C2O2Cl4 (P21/c) / r²SCAN+rVV10 shifted to the HSE06 gap / long-wavelength refractive index: 1.67 / ε_inf: 2.77 / optical constant n at 589 nm: 1.68 / Δn(λ → ∞): 0.085 / birefringence Δn at 589 nm: 0.089 / V_d: 51
Tl2CaP4O12 (I-4) / r²SCAN shifted to the HSE06 gap / long-wavelength refractive index: 1.74 / ε_inf: 3.01 / optical constant n at 589 nm: 1.76 / Δn(λ → ∞): 0.050 / birefringence Δn at 589 nm: 0.058 / V_d: 41
CaSiF₆·2H₂O (P2₁/c, No. 14) / r²SCAN shifted to the HSE06 gap / long-wavelength refractive index: 1.42 / ε_inf: 2.02 / optical constant n at 589 nm: 1.43 / Δn(λ → ∞): 0.011 / birefringence Δn at 589 nm: 0.011 / V_d: 120
Rb3YSc2Te6 (C2/m) / r²SCAN+rVV10 shifted to the HSE06 gap / long-wavelength refractive index: 2.54 / ε_inf: 6.44 / optical constant n at 589 nm: 2.91 / Δn(λ → ∞): 0.191 / birefringence Δn at 589 nm: 0.402 / photon energy at which the direct absorption coefficient reaches 1 μm⁻¹: 2.44 eV
TaMnCuO₆ (P4₂nm, No. 102) / r²SCAN+U shifted to the HSE06 gap / long-wavelength refractive index: 2.82 / ε_inf: 7.96 / optical constant n at 589 nm: 3.62 / Δn(λ → ∞): 0.023 / birefringence Δn at 589 nm: 0.307 / photon energy at which the direct absorption coefficient reaches 1 μm⁻¹: 2.16 eV
RhLaS₃ (Pnma, No. 62) / r²SCAN shifted to the HSE06 gap / long-wavelength refractive index: 3.46 / ε_inf: 12.0 / optical constant n at 589 nm: 4.20 / Δn(λ → ∞): 0.483 / birefringence Δn at 589 nm: 0.779 / photon energy at which the direct absorption coefficient reaches 1 μm⁻¹: 1.62 eV
Sr3BiP (Pnma) / r²SCAN+rVV10 shifted to the HSE06 gap / long-wavelength refractive index: 2.87 / ε_inf: 8.24 / optical constant n at 589 nm: 3.74 / Δn(λ → ∞): 0.079 / birefringence Δn at 589 nm: 0.169 / photon energy at which the direct absorption coefficient reaches 1 μm⁻¹: 1.33 eV
MnMgTlCl₅ (C2/c, No. 15) / r²SCAN+U+rVV10 shifted to the HSE06 gap / long-wavelength refractive index: 1.81 / ε_inf: 3.26 / optical constant n at 589 nm: 1.84 / Δn(λ → ∞): 0.040 / birefringence Δn at 589 nm: 0.044 / V_d: 34
PbRuP₂O₈ (C2/m, No. 12) / r²SCAN shifted to the HSE06 gap / long-wavelength refractive index: 2.03 / ε_inf: 4.12 / optical constant n at 589 nm: 2.25 / Δn(λ → ∞): 0.054 / birefringence Δn at 589 nm: 0.245 / photon energy at which the direct absorption coefficient reaches 1 μm⁻¹: 2.18 eV
Hg₂CaCl₆ (P1̄, No. 2) / r²SCAN+rVV10 shifted to the HSE06 gap / long-wavelength refractive index: 1.85 / ε_inf: 3.43 / optical constant n at 589 nm: 1.89 / Δn(λ → ∞): 0.196 / birefringence Δn at 589 nm: 0.215 / V_d: 29
C₁₈H₁₃Br (P1̄, No. 2) / r²SCAN+rVV10 shifted to the HSE06 gap / long-wavelength refractive index: 1.85 / ε_inf: 3.42 / optical constant n at 589 nm: 1.91 / Δn(λ → ∞): 0.300 / birefringence Δn at 589 nm: 0.345 / V_d: 18
BiCrHfO6 (P42nm) / r²SCAN+U shifted to the HSE06 gap / long-wavelength refractive index: 2.25 / ε_inf: 5.04 / optical constant n at 589 nm: 2.36 / Δn(λ → ∞): 0.193 / birefringence Δn at 589 nm: 0.220 / photon energy at which the direct absorption coefficient reaches 1 μm⁻¹: 2.71 eV
Sc₂Co₂Ca₅O₁₂ (C2, No. 5) / r²SCAN+U shifted to the HSE06 gap / long-wavelength refractive index: 2.11 / ε_inf: 4.47 / optical constant n at 589 nm: 2.22 / Δn(λ → ∞): 0.171 / birefringence Δn at 589 nm: 0.201 / V_d: 13
NaCsTeCl₆ (P312, No. 149) / r²SCAN shifted to the HSE06 gap+SOC / long-wavelength refractive index: 1.84 / ε_inf: 3.39 / optical constant n at 589 nm: 1.93 / Δn(λ → ∞): 0.004 / birefringence Δn at 589 nm: 0.002 / V_d: 11
NpLi₂NaO₄ (Cm, No. 8) / r²SCAN shifted to the HSE06 gap / long-wavelength refractive index: 1.89 / ε_inf: 3.59 / optical constant n at 589 nm: 1.93 / Δn(λ → ∞): 0.121 / birefringence Δn at 589 nm: 0.118 / V_d: 33
ThAu₂Na₂Te₄ (C2/m, No. 12) / r²SCAN+rVV10 shifted to the HSE06 gap / long-wavelength refractive index: 3.16 / ε_inf: 10.0 / optical constant n at 589 nm: 3.67 / Δn(λ → ∞): 0.230 / birefringence Δn at 589 nm: 0.182 / photon energy at which the direct absorption coefficient reaches 1 μm⁻¹: 1.07 eV